Computed values

compound	symmetry	functional	result
NbB	Fm-3m	GGA-PBEsol	rise of pressure for each kelvin at fixed volume and 300 K by PBEsol 3.36 MPa/K
RbB6	Pm-3m	GGA-PBEsol	rise of pressure for each kelvin at fixed volume and 300 K by PBEsol 2.08 MPa/K
LaIrSi3	I4mm, tetragonal	GGA-PBEsol	rise of pressure for each kelvin at fixed volume and 300 K by PBEsol 3.19 MPa/K
RbHgAs	P63/mmc, hexagonal	GGA-PBEsol	rise of pressure for each kelvin at fixed volume and 300 K by PBEsol 1.76 MPa/K; adiabatic warming under pressure at 300 K by PBEsol 16.8 K/GPa
ZnSn(BO3)2	R-3, rhombohedral	GGA-PBEsol	rise of pressure for each kelvin at fixed volume and 300 K by PBEsol 3.13 MPa/K; absolute value of the mean linear thermal expansion at 300 K by PBEsol 7.0 10⁻⁶/K
Th2OsGe2	C2/m, monoclinic	GGA-PBEsol	rise of pressure for each kelvin at fixed volume and 300 K by PBEsol 3.31 MPa/K; absolute value of the change of pressure for each kelvin at fixed volume and 300 K by PBEsol 3.31 MPa/K
Ti2CN	R-3m, rhombohedral	GGA-PBEsol	rise of pressure for each kelvin at fixed volume and 300 K by PBEsol 5.35 MPa/K
NbB2 (niobium diboride)	R-3m, rhombohedral	GGA-PBEsol	rise of pressure for each kelvin at fixed volume and 300 K by PBEsol 3.99 MPa/K
alpha-lithium gallate	-	GGA-PBEsol	rise of pressure for each kelvin at fixed volume and 300 K by PBEsol 5.82 MPa/K
PmInTe2	R-3m, rhombohedral	GGA-PBEsol	rise of pressure for each kelvin at fixed volume and 300 K by PBEsol 1.86 MPa/K; adiabatic warming under pressure at 300 K by PBEsol 14.7 K/GPa
Th2PtGe2	P63mc, hexagonal	GGA-PBEsol	rise of pressure for each kelvin at fixed volume and 300 K by PBEsol 3.08 MPa/K; absolute value of the change of pressure for each kelvin at fixed volume and 300 K by PBEsol 3.08 MPa/K
Y2S3 (yttrium sulfide)	R-3c, rhombohedral	GGA-PBEsol	rise of pressure for each kelvin at fixed volume and 300 K by PBEsol 1.31 MPa/K; absolute value of the change of pressure for each kelvin at fixed volume and 300 K by PBEsol 1.31 MPa/K
ε-FeSi-type nickel monosilicide	-	GGA-PBEsol	rise of pressure for each kelvin at fixed volume and 300 K by PBEsol 7.42 MPa/K
NdAlSi	I41md	GGA-PBEsol	rise of pressure for each kelvin at fixed volume and 300 K by PBEsol 2.54 MPa/K; absolute value of the mean linear thermal expansion at 300 K by PBEsol 9.7 10⁻⁶/K
CaZn2Si2	I4/mmm	GGA-PBEsol	rise of pressure for each kelvin at fixed volume and 300 K by PBEsol 3.59 MPa/K
LaCr2B6	Immm, orthorhombic	GGA-PBEsol	rise of pressure for each kelvin at fixed volume and 300 K by PBEsol 3.98 MPa/K
ThRu2SiC	Cmcm, orthorhombic	GGA-PBEsol	rise of pressure for each kelvin at fixed volume and 300 K by PBEsol 3.56 MPa/K; absolute value of the change of pressure for each kelvin at fixed volume and 300 K by PBEsol 3.56 MPa/K
L12 scandium trialuminide	-	GGA-PBEsol	rise of pressure for each kelvin at fixed volume and 300 K by PBEsol 3.47 MPa/K
KNaTm2Pb4	P4/mmm, tetragonal	GGA-PBEsol	rise of pressure for each kelvin at fixed volume and 300 K by PBEsol 2.49 MPa/K; adiabatic warming under pressure at 300 K by PBEsol 15.0 K/GPa
rock salt dysprosium arsenide	-	GGA-PBEsol	rise of pressure for each kelvin at fixed volume and 300 K by PBEsol 2.44 MPa/K
Th3Si2	P4/mbm, tetragonal	GGA-PBEsol	rise of pressure for each kelvin at fixed volume and 300 K by PBEsol 2.15 MPa/K; absolute value of the change of pressure for each kelvin at fixed volume and 300 K by PBEsol 2.15 MPa/K
rock salt strontium sulfide	Fm-3m, cubic	GGA-PBEsol	rise of pressure for each kelvin at fixed volume and 300 K by PBEsol 2.11 MPa/K
RbNaO	P4/nmm, tetragonal	GGA-PBEsol	rise of pressure for each kelvin at fixed volume and 300 K by PBEsol 4.16 MPa/K; adiabatic warming under pressure at 300 K by PBEsol 15.4 K/GPa
HoIn3	Pm-3m, cubic	GGA-PBEsol	rise of pressure for each kelvin at fixed volume and 300 K by PBEsol 3.35 MPa/K; absolute value of the change of pressure for each kelvin at fixed volume and 300 K by PBEsol 3.35 MPa/K